Computed values

| crystal | system | theory | remark | O 1s BE shift (initial state only) vs. mean O BE of the defect-free film [eV] | ΔEB(O 1s, initial state) with respect to the same site in the defect-free cell [eV] |
|---|---|---|---|---|---|
| low-density a-InGaZnO4 (ρ = 5.53 g/cm³) | O atom (bonded to 1 In, 1 Ga and 1 Zn; 2.83 Å from the defect) (the lower in shift of 2 such) at an O vacancy holding two H (charge 0; as two H on metals; the missing O was bonded to 3 In and 1 Ga; nearest metals Ga at 1.9 Å, In at 2.3 Å, In at 2.4 Å, In at 2.8 Å and In at 3.6 Å) | r2SCAN | not checked against measurements; a learned potential made the glass; includes a lasting rearrangement of the glass; with the core hole its sign may differ | -0.46 | 0.08 |